DFT results

Q: What does CHGNet 0.3.0 (machine-learned potential) give for TiO<sub>2</sub> in Pca2<sub>1</sub> (at p = 7.5 GPa) (remark: doubtful: this method may have relaxed the cell to another structure than the given one)?
A: The H − H(P21/c) is -23.15 meV per atom.